Simulation summary

ZrAg2RbKTe4 (P2, #3); r²SCAN; reciprocal of the direction-averaged inverse hole effective mass 0.692 m0
Na3NbS2Se2 (Fmm2); r²SCAN+rVV10; reciprocal of the direction-averaged inverse hole effective mass 0.745 m0
BaLi4As2 (R-3m, #166); PBEsol; reciprocal of the direction-averaged inverse hole effective mass 0.374 m0; G_Hill 29.85 GPa; VRH-averaged elastic modulus E 70.82 GPa; stiffness matrix element C11 86.30 GPa; stiffness matrix element C12 15.89 GPa
Sr2ZnSe2F2 (P-4m2); PBEsol (remark: doubtful); reciprocal of the direction-averaged inverse hole effective mass 0.700 m0
AcRbS2 (P63/mmc, #194); EV93; reciprocal of the direction-averaged inverse hole effective mass 2.780 m0
SnCs2GeF2Br4 (Pm, #6); PBEsol (remark: doubtful); reciprocal of the direction-averaged inverse hole effective mass 1.187 m0
ScGe2NbO8 (I-4m2); v2-sregTM; reciprocal of the direction-averaged inverse hole effective mass 2.899 m0
Cs3Au3P2 (R-3m); PBEsol+D3; reciprocal of the direction-averaged inverse hole effective mass 0.789 m0
Ga3CuAs2Se2 (P-4m2, #115); HLE17; reciprocal of the direction-averaged inverse hole effective mass 0.157 m0
LaSrPSe (R3m, #160); vdW-DF2; reciprocal of the direction-averaged inverse hole effective mass 0.712 m0
Ba2Ag2Se3 (C2/m); r²SCAN; reciprocal of the direction-averaged inverse hole effective mass 0.522 m0
Mg4TeS3 (P-43m, #215); vdW-DF3-opt2 (remark: doubtful); reciprocal of the direction-averaged inverse hole effective mass 0.730 m0
Ga3BP4 (R3m, #160); PBEsol; reciprocal of the direction-averaged inverse hole effective mass 0.230 m0; G_Hill 60.23 GPa; VRH-averaged elastic modulus E 149.4 GPa; stiffness matrix element C11 174.1 GPa; stiffness matrix element C12 54.80 GPa
IrRbS2 (R-3m, #166); optB88-vdW; reciprocal of the direction-averaged inverse hole effective mass 0.872 m0; G_Hill 43.06 GPa; VRH-averaged elastic modulus E 108.5 GPa; stiffness matrix element C11 168.1 GPa; stiffness matrix element C12 48.02 GPa
NaTaOCl4 (C2); MS-PBEl (remark: doubtful); reciprocal of the direction-averaged inverse hole effective mass 2.073 m0
Li2CdSnTe2Se2 (Fmm2); mBJ (remark: doubtful); reciprocal of the direction-averaged inverse hole effective mass 0.555 m0